Computed values

Ge (Fd-3m), oxygen interstitial at an intrinsic-type stacking fault with (111) fault plane, charge 0 by HSE06 on r2SCAN geometries (VASP) (remark: not checked against measurements) → segregation energy (on the lowest site in the fault, negative if bound) -0.094 eV
amorphous SiO2 with 4.1 OH/nm², reaction WF6 → WF5* + F* at a full inhibitor layer of acetic acid (bound by AcOH + OH* → C2H3O2* + H2O; 3.4 per nm²), less one molecule per cell,, 1.45 nm² cell, gas at 10 Pa by transition-state theory on r2SCAN+rVV10 (remark: not checked against measurements; one patch of a glass that a learned potential made; the slab has a lower form; with estimated vibrations) → log10 of the prefactor of the reaction from the adsorbed state in s⁻¹ (400 °C) 10.6, log10 of the rate constant of the reaction from the adsorbed state in s⁻¹ (400 °C) 1.9
SiH3SiH2 on Mo(110) with 8.9 preadsorbed Cl atoms per nm², 1.12 nm² cell by r2SCAN+rVV10//rev-vdW-DF2 (remark: the same calculation in rev-vdW-DF2 missed its lab check on clean surfaces; an adsorbed state may be short-lived) → formation energy (against SiH4(g) and H2(g)) 0.09 eV, change in adsorption energy from the clean surface (positive if weaker) 2.56 eV
zinc-blende GaAs (F-43m), Pt on Ga's site, net spin 2 μB at charge +1 and 3 μB at charge 0 by r2SCAN meta-GGA (remark: the spin is unsure; such barriers missed their lab check, and real ones can be far lower) → classical capture barrier from the configuration-coordinate curves (electron capture at charge +1) 1.28 eV, Marcus capture barrier (electron capture at charge +1) 1.93 eV, Marcus capture barrier (hole capture at charge 0) 0.02 eV
two-atom system of uncharged P and Au in free space, lowest electronic state found, relative to the separate atoms by scalar-relativistic Hartree-Fock (remark: not checked against measurements) → interaction energy (0.25 Å apart) 10957.2 eV, interaction energy (0.3 Å apart) 7015.7 eV, interaction energy (0.35 Å apart) 4719.7 eV, interaction energy (0.4 Å apart) 3283.8 eV, interaction energy (0.45 Å apart) 2330.2 eV, interaction energy (0.5 Å apart) 1685.6 eV
gaseous SiMe2(NiPr2)⁺, singlet, cation of: (diisopropylamido)dimethylsilicon by ωB97X-D3(BJ) → Hirshfeld charge on the Si atom 0.62 e, Hirshfeld charge on each methyl ligand 0.06 e, Hirshfeld charge on the diisopropylamido ligand 0.25 e
amorphous In-Ga-Zn oxide (In:Ga:Zn = 1:1:2), O atom (neighbours Ga at 1.83 Å (which has 4 O), Ga at 1.84 Å (4 O), In at 2.32 Å (5 O); 2.65 Å from the defect) at interstitial H (charge -1; as H on metal; nearest metals Zn at 1.7 Å, In at 1.9 Å, Zn at 3.2 Å, Ga at 3.3 Å and Ga at 3.3 Å) by r2SCAN meta-GGA (remark: such values missed their lab check; a learned potential made the glass; usually not the lowest form at this charge) → quadrupole coupling C_Q of ¹⁷O 4.85 MHz, field-gradient asymmetry η 0.54
bare cobalt(0001), reaction MoOF4 → MoF4* + O*, 0.84 nm² cell by r2SCAN+rVV10 (remark: this method missed its lab check on barriers; a higher saddle may lie on the way; a lower path may exist; a structure isn't fully relaxed) → transition-state energy (relative to the separated reactants) -1.05 eV
pseudomorphic Rh on bare TaC(100) by r2SCAN+rVV10 → biaxial misfit strain (positive if stretched) (against its own fcc (100)) 17.6 %, biaxial misfit strain (positive if stretched) (against bcc (100) at the same volume per atom) 4.7 %
Cu2O(100) with 5.6 bridging OH per 100 Å² (model for the native oxide on copper), reaction pyridine → C5H4N* + H* (by C-H scission), 1.43 nm² cell by r2SCAN+rVV10 → Bader charge of the reacting Cu atom at the transition state 0.56 e, Bader charge of the reacting O atom at the transition state -1.18 e, Bader charge of the reacting C atom at the transition state -0.32 e, Bader charge of the reacting H atom at the transition state 0.43 e
polar o-HfO2 with 6.25% of the cations replaced by Ce, (001) film at -1% biaxial strain, one quasi-random Hf30Ce2O64 cell, uniform polarization reversal with oxygen crossing the cation planes, through Pbcm by DFT-LDA (remark: not checked against measurements) → switching barrier 153.4 meV per formula unit, energy of the reversed state relative to the start, with the dopants left in place -0.2 meV per formula unit, spontaneous polarization (half the charge switched along c) 69.2 μC/cm²
gas-phase conversion of WO2Cl2 to WO2(HCOO)Cl via protonolysis by HCOOH with release of HCl by PW6B95-D3(BJ)//ωB97X-D3(BJ) (remark: the same calculation in ωB97M-V missed its lab check on transition metals' reaction enthalpies) → reaction enthalpy at 298 K 18.5 kJ/mol
wurtzite Zn0.67Mg0.33O with Sc on 4.17% of the cation sites and compensating vacancies on 2.08% of the cation sites, stress-free, one quasi-random Zn29Mg16Sc2O48 cell, single domain by HSE06 hybrid DFT (remark: not checked against measurements) → elastic constant C11 199 GPa, elastic constant C12 111 GPa, elastic constant C13 88 GPa, elastic constant C33 120 GPa, elastic constant C44 47 GPa
H2O2 on hydroxylated m-HfO2(-111) (2.3 terminal OH, 2.3 bridging OH, 2.3 H2O per nm²), coverage 0.76 per nm², intact by r2SCAN+rVV10 → net Bader charge on the adsorbate -0.06 e, vacuum level shift on adsorption 0.15 eV
HfCl4 on mixed F/NH-terminated β-Si3N4(0001), 6.0 F and 6.0 NH per nm², coverage 0.67 per nm², intact by RPBE-D3//r2SCAN+rVV10 (remark: not checked against measurements) → adsorption energy (negative if bound) -0.48 eV
InGaZnO4 (P2/m), substitutional nitrogen on the oxygen site complexed with an oxygen vacancy (N_O–V_O), with its cations ordered, on the O site with 2 Ga + 2 Zn neighbours at a mean 2.03 Å and the O site with 3 In + 1 Zn neighbours at a mean 2.12 Å, net spin 1 μB at charge +2 and 0 μB at charge +1, in a metastable form at charge +1 by HISS (remark: the pair isn't bound at some charges) → mass-weighted displacement ΔQ between the charge states (+2/+1) 4.12 amu^½ Å, largest displacement of an atom between the charge states (+2/+1) 0.28 Å
the gas-phase dissociative ionization e⁻ + BeMe2 → BeMe⁺ + CH3 + 2 e⁻ by ωB97M-V//ωB97X-D3(BJ) (remark: not checked against measurements) → thermochemical threshold energy at 0 K 11.77 eV
gas-phase reaction HfCl4(PH3) → HfCl4 + PH3 by PBE0-D3(BJ) → Hf-P distance to the leaving ligand in the reactant 2.849 Å, total Wiberg-Mayer bond order to the leaving ligand 0.37, relaxed force constant of the bond that breaks 50 N/m, Bader charge on the leaving ligand in the reactant 0.09 e, electronic dissociation energy to unrelaxed fragments 79 kJ/mol
ZrB2 (P6/mmm), Ni on Zr's site by PBEsol on r2SCAN geometries (remark: not checked against measurements; may not be converged with the cell's size) → solution energy (against bulk Ni and bulk Zr) 4.71 eV
CoAl (Pm-3m), interstitial oxygen atom (O_i), most stable site, O next to 2 Co and 4 Al, O taken from H2O with release of H2 by RPBE on rescaled r2SCAN geometries (remark: not checked against measurements; run without spin, though r2SCAN would give the crystal moments) → solution energy (without zero-point energy) 2.75 eV, solution energy (with zero-point energy from r2SCAN) 2.53 eV
amorphous Al2O3 with 7.2 OH groups/nm², C atom (bonded to H and 2 N) of intact adsorbed imidazole, coverage 0.90 per nm² by r2SCAN ΔSCF on r2SCAN+rVV10 geometries (remark: one small patch, and a learned potential made the glass; the surface is metastable, as it has a lower form) → core-level C 1s binding energy (from the vacuum level of the adsorbate-free surface, calibrated to one measured line) 292.49 eV
aqueous Si(OH)F2-F + OH⁻ reaction (Si-F bond broken), 3 further explicit waters, etchant at 1 mol/L, associative path by PBE0-D3(BJ)/SMD//B3LYP-D4 (remark: this method missed its lab check; the change with temperature is unreliable) → log10 of the Eyring rate per bond in s⁻¹ (80 °C, 1 mol/L of etchant) 5.6
isolated Cu adatom on Ru(0001) whose top layer contains Co at a fraction of 1/4 by DFT (PBEsol) (remark: not checked against measurements; the added element's arrangement is assumed) → hopping diffusion barrier in the easiest direction 0.199 eV
gaseous SCl⁻, singlet, anion of: sulfur monochloride by ωB97X-D3(BJ) → Hirshfeld charge on the S atom -0.68 e, Hirshfeld charge on the Cl atom -0.32 e
SiC (P63mc), 4H polytype, in tension along [0001], other stresses relaxed by r2SCAN meta-GGA → transverse strain (perpendicular to the load and to [2-1-10], at 15% tensile strain) -0.4 %, transverse strain (perpendicular to the load and to [2-1-10], at 16.2% tensile strain) -0.4 %, transverse strain (perpendicular to the load and to [2-1-10], at 17.5% tensile strain) -0.3 %
Cl-modified H-Si(111) (originally one H on each top Si, 5.2 Cl/nm² in place of H), recoil ejection of Cl from the surface, kick along the outward normal to the Cl atom, which has 1 Cl-Si bond to the surface and is outermost, 1.15 nm² cell at 0 K by r2SCAN+rVV10 on r2SCAN geometries (remark: the same calculation in r2SCAN missed its lab check on differences between elements' cohesive energies) → frozen-atom removal energy (to take neutral Cl far away with every atom frozen) 4.21 eV
the reaction Cu(C2H5)* + H* → Cu* + C2H6* on Al-terminated θ-CuAl2(001) by r2SCAN+rVV10//rev-vdW-DF2 (remark: this method puts whole depositions too far uphill; the surface itself rearranges) → reaction energy (each species adsorbed separately) -0.56 eV
the gas-phase dissociative electron attachment e⁻ + N2F2 → NF⁻ + NF, parent molecule: difluorodiazene by B2GP-PLYP-D3(BJ)//ωB97X-D3(BJ) (remark: not checked against measurements) → thermochemical threshold energy at 0 K 3.57 eV
OSG network (SiCOH) of composition Si22C22O33H66 with as many CH3 groups as silicon atoms, reaction Si-O + HBr → Si-Br + H-O of one molecule with one Si-O bond, at one 1.65 Å bond picked for a low product, with the attacked Si bonded to 3 O and 1 C, and the leaving O to 2 Si at an angle of 128° to the bond, before the molecule comes by r2SCAN+rVV10 (remark: the glass is a bond-switching model) → Bader charge of the attacked Si 3.14 e, Bader charge of the leaving O -1.64 e
amorphous indium-zinc oxide (5:1 In:Zn), H atom (of a hydroxyl; nearest O at 0.991 and 1.77 Å; its O has In at 2.19 Å (which has 6 O), Zn at 2.24 Å (4 O), In at 2.27 Å (6 O)) at interstitial H (charge -1; as a hydroxyl; nearest metals Zn at 2.1 Å, In at 2.5 Å, In at 2.5 Å, In at 2.6 Å and In at 3.2 Å) by r2SCAN meta-GGA (remark: such values missed their lab check, which had only other elements; a learned potential made the glass; it may ionize in a larger cell; metals trap two of the electrons, and in HSE06 such forms are almost never as stable as charge +1) → quadrupole coupling C_Q of ²H 0.217 MHz, field-gradient asymmetry η 0.05
gas-phase ion-pair formation e⁻ + CH2FCH=CH2 → allyl⁺ + F⁻ + e⁻, parent molecule: 3-fluoropropene, allyl: allyl radical by CCSD(T)//ωB97X-D3(BJ) (remark: not checked against measurements) → thermochemical threshold energy at 0 K 8.89 eV
hydrogen interstitial (H_i) in a-In-Ga-Zn-O with In:Ga:Zn = 1:2:1, 171-atom sample no. 6 by DD-PBE0 + transition-state theory with r2SCAN prefactors (remark: a learned potential made the glass; the activation energy is too high, to judge by measurements) → log10 of the defect's diffusivity in cm²/s (charge +1, at 100 °C) -18.3, log10 of the defect's diffusivity in cm²/s (charge +1, at 200 °C) -14.8, log10 of the defect's diffusivity in cm²/s (charge +1, at 300 °C) -12.5, log10 of the defect's diffusivity in cm²/s (charge +1, at 400 °C) -10.9